Calculated properties

Calculations on rock-salt MnTe (Fm-3m) with LDA (VWN) (remark: not the ground state) yield a near-Fermi-level density of states (DOS, window half-width ≈ 0.2 eV) of 0.763 states/eV per atom, a mean Fermi velocity ⟨v_F⟩ of 4.819 10⁵ m/s, a degree of spin polarisation around E_F of -30.80 % and a largest local spin magnetic moment μ_spin of 4.104 μB. In the lab, MnTe (NiAs type, P63/mmc) shows an ordered moment of 5 μB (for Mn).
With GGA-PBEsol, we obtain for MnFe3Pt2Pd2 (Pmmm) (-2.4% uniaxial strain along [100]) a near-Fermi-level density of states (DOS, window half-width ≈ 0.2 eV) of 1.066 states/eV per atom, a degree of spin polarisation around E_F of -38.72 % and a largest local spin magnetic moment μ_spin of 3.117 μB.
With revPBE, we obtain for Al2NiRu (P4/mmm) (shear strain of +4.5% between the [100] and [001] directions) a near-Fermi-level density of states (DOS, window half-width ≈ 0.2 eV) of 0.342 states/eV per atom and a mean Fermi velocity ⟨v_F⟩ of 5.325 10⁵ m/s.
With r²SCAN, we obtain for RhCu3 (Cmmm) (-1.5% biaxial strain in the (001) plane) a near-Fermi-level density of states (DOS, window half-width ≈ 0.2 eV) of 0.665 states/eV per atom and a mean Fermi velocity ⟨v_F⟩ of 4.185 10⁵ m/s.
With revPBE, we obtain for AuGd2Sn4 (P-4m2) a near-Fermi-level density of states (DOS, window half-width ≈ 0.2 eV) of 0.438 states/eV per atom, a degree of spin polarisation around E_F of -2.82 % and a largest local spin magnetic moment μ_spin of 7.120 μB.
With LDA (VWN), we obtain for IInPSc (P4mm) (at 1.5 GPa) a near-Fermi-level density of states (DOS, window half-width ≈ 0.2 eV) of 0.130 states/eV per atom.
With RPBE, we obtain for simple cubic barium bismuthate a near-Fermi-level density of states (DOS, window half-width ≈ 0.2 eV) of 0.174 states/eV per atom.
Calculations on N4Nb3Zr (R-3m) (at 2 GPa) with DFT-LDA (remark: doubtful) yield a near-Fermi-level density of states (DOS, window half-width ≈ 0.2 eV) of 0.455 states/eV per atom.